Within PBE0-D3(BJ)//ωB97X-D3(BJ), gaseous ScEt2(NH2) (name: amidodiethylscandium) (remark: not checked against measurements) is found to have a vertical IE of 7.71 eV, an IP_ad of 7.11 eV, an adiabatic electron affinity (rearranged anion) of 0.32 eV and an anion vertical detachment energy (after anion rearrangement) of 0.67 eV.
Within r2SCAN-D4//ωB97X-D3(BJ), gaseous P(NEtMe)2(OH) (name: bis(ethylmethylamino)(hydroxy)phosphine) (remark: not checked against measurements) is found to have a vertical IE of 7.30 eV and an IP_ad of 6.81 eV.
gaseous MgPhCl (name: chloro(phenyl)magnesium) was studied in PBE0-D3(BJ)//ωB97X-D3(BJ) (remark: not checked against measurements), where its vertical IE equals 9.04 eV, its adiabatic ionisation potential (AIP) for forming the rearranged cation equals 8.19 eV, its vertical electron affinity equals 0.22 eV, its adiabatic electron affinity Eea equals 0.89 eV and its vertical detachment energy of the anion equals 1.56 eV.
Within B2GP-PLYP-D3(BJ)//ωB97X-D3(BJ), gaseous TaF4(NiPr2) (name: (diisopropylamido)tetrafluorotantalum) (remark: not checked against measurements) is found to have a vertical IE of 9.57 eV, a vertical electron affinity of -0.08 eV, an adiabatic electron affinity Eea of 0.63 eV and a vertical detachment energy of the anion of 1.33 eV.
gaseous PdF(acac) (name: (acetylacetonato)fluoropalladium) was studied in B2GP-PLYP-D3(BJ)//ωB97X-D3(BJ) (remark: not checked against measurements), where its vertical IE equals 9.21 eV, its IP_ad equals 8.85 eV, its vertical electron affinity equals 1.74 eV and its adiabatic electron affinity Eea equals 2.29 eV.
Within B2GP-PLYP-D3(BJ)//ωB97X-D3(BJ), gaseous NbO(OH)(OiPr)2 (name: hydroxodiisopropoxooxoniobium) (remark: not checked against measurements) is found to have a vertical IE of 9.91 eV, an IP_ad of 9.34 eV, an adiabatic electron affinity Eea of -0.18 eV and a vertical detachment energy of the anion of 0.80 eV.
gaseous VCl3(NCO) (name: trichloro(isocyanato)vanadium) was studied in CCSD(T)//ωB97X-D3(BJ) (remark: not checked against measurements; a large triples correction), where its vertical IE equals 8.82 eV, its IP_ad equals 8.66 eV, its vertical electron affinity equals 3.38 eV, its adiabatic electron affinity Eea equals 3.93 eV and its vertical detachment energy of the anion equals 4.39 eV.
Within PBE0-D3(BJ)//ωB97X-D3(BJ), gaseous BPhCl2 (name: dichloro(phenyl)borane) (remark: not checked against measurements) is found to have a vertical IE of 9.46 eV, an IP_ad of 9.21 eV, a vertical electron affinity of 0.64 eV, an adiabatic electron affinity Eea of 0.85 eV and a vertical detachment energy of the anion of 0.98 eV.